Simulation summary

At the HISS level, the (100) surface of In2Al3P2As3 (space group C2) (18.2 Å film) shows a calculated VBM–CBM gap of 2.00 eV.
According to PBEsol, a neutral yttrium antisite on the tin site in Y-Al-Sn compound YAl$_{4}$Sn (space group F$\bar{4}$3m, No. 216) (48-atom cell, chemical potentials of the pure elements) has a defect formation enthalpy ΔH$_{f}$ of -2.10 eV.
According to r2SCAN, CdAs2 (space group Pna21) has a cell length a of 10.37 Å, a lattice parameter b of 5.702 Å, a unit-cell edge length c of 5.577 Å, a crystallographic density D$_{x}$ of 5.284 g/cm³, an average nearest-neighbor distance ⟨d$_{NN}$⟩ of 2.483 Å and a closest atom–atom distance of 2.403 Å. Experiment gives CdAs2 (tetragonal, I4122) a density of 5.88 g/cm³.
At the v2-sregTM level, a two-dimensional (2D) nanosheet of indium bismuth selenide InBi$_{2}$Se$_{4}$ (space group R$\bar{3}$m, No. 166) (2 ML) shows an electronic DOS in a window of about ±0.2 eV centered on the Fermi energy of 0.642 states/eV per atom.
According to PBEsol, a tantalum dopant on a zinc site in wurtzite zinc(II) oxide (space group P6$_{3}$mc, No. 186) (1 of 18 replaced) has an energy of substitution of 0.87 eV.
According to SevenNet-0 (machine-learned potential), ClSbSr$_{4}$Te$_{2}$ (space group I4/mmm, No. 139) has a polycrystalline shear modulus in the Voigt-Reuss-Hill approximation of 14.81 GPa, a Hill Young's modulus E$_{H}$ of 39.02 GPa, an elastic stiffness coefficient c$_{11}$ of 75.04 GPa, an elastic stiffness coefficient c$_{12}$ of 21.08 GPa, an elastic stiffness coefficient c$_{13}$ of 20.22 GPa and an elastic stiffness coefficient c$_{33}$ of 52.15 GPa.
At the PBEsol level, the Co-Pt-Ni compound Co$_{3}$PtNi$_{2}$ (space group P3m1, No. 156) shows a transverse elastic wave velocity in the polycrystal of 3.175 km/s and a Debye temperature (elastic) of 467.3 K.
At the vdW-DF3-opt2 level, a (010)-cut slab of BBrMg$_{2}$N$_{2}$ (~10 Å thick, outermost B replaced by Ga) shows an ionization potential of 5.22 eV.